Calculated properties

[r2SCAN-D4//ωB97X-D3(BJ)] the gas-phase dissociative ionization e⁻ + ZrH4 → ZrH3⁺ + H + 2 e⁻ (remark: not checked against measurements): thermochemical threshold at 0 K = 10.49 eV
[optB88-vdW//rev-vdW-DF2] atomic phosphorus adsorbed on tetragonal WSi2(112) with Si termination (remark: the same calculation in rev-vdW-DF2 missed its lab check; the surface itself rearranges): formation energy relative to PH3(g) and H2(g) = -1.10 eV
[RPBE//rev-vdW-DF2] CH2C(C)CH* → CH2CC* + CH* on Si-terminated tetragonal MoSi2(112) (remark: the surface itself rearranges): E_a from the adsorbed reactant = 2.04 eV
[transition-state theory on r2SCAN+rVV10] a-SiO2 slab with 4.1 surface OH per nm², reaction O-H* + Si2Cl6 → O-Si(SiCl3)Cl2* + HCl, supercell area 1.45 nm², p_gas = 10 Pa (remark: not checked against measurements; one patch of a glass that a learned potential made; the slab has a lower form): E_a,des of the gaseous product at 250 °C (Arrhenius) = 0.31 eV, log10 of the prefactor of desorption of the gaseous product in s⁻¹ at 250 °C = 15.2, log10 of the desorption rate constant of the gaseous product in s⁻¹ at 250 °C = 12.2
[PBEsol + non-self-consistent spin-orbit coupling on rescaled r2SCAN geometries] wolfram [Im-3m], freestanding 3.01 nm thick membrane with (100) surface orientation, made, 19 atomic layers thick, [011] transport direction, T = 300 K (remark: not checked against measurements): ballistic conductance per unit width = 22.6 G₀/nm, conductance per unit cross-section in the ballistic limit = 0.585 ×10¹⁵ S/m², specific ballistic conductance (G/A) divided by its bulk value = 0.710, conductivity ratio σ/σ_bulk assuming equal, constant relaxation times = 0.376
[optB88-vdW//rev-vdW-DF2] reaction Ni(CH2CHCH2)Cp(g) + 3 SiH2I2(g) → NiSi2(s) + CpH(g) + CH3CHCH2(g) + SiI2(g) + 4 HI(g) (remark: this method missed its lab check, putting depositions too far uphill): ΔE_rxn (electronic) = 1.83 eV, free energy change of the reaction at 200 °C, 1 bar of each gas = -0.16 eV, free energy change of the reaction at 300 °C, 1 bar of each gas = -0.55 eV, free energy change of the reaction at 400 °C, 1 bar of each gas = -0.95 eV
[r2SCAN+rVV10] ZrO2 in the monoclinic P21/c phase, Y substituting on 3.12% of cation sites and F on 1.56% of anion sites, zero external stress, random alloy modelled by one Zr31YO63F SQS: β angle = 99.1 °, V/N_cation = 35.26 Å^3
[PBEsol] wurtzite Al0.67Sc0.33N alloyed with La at 16.7% of the cation sites, (0001)-oriented film at 0% epitaxial strain, biaxial, one Al24Sc16La8N48 special quasirandom structure, uniform switching through the hexagonal layered (h-BN-type) phase (remark: the same calculation in r2SCAN+rVV10 missed its lab check; real films switch at far lower fields): intrinsic coercive field from the maximum slope of the switching path, forward = 21.9 MV/cm, backward intrinsic coercive field (maximum-slope estimate from the switching path) = 21.8 MV/cm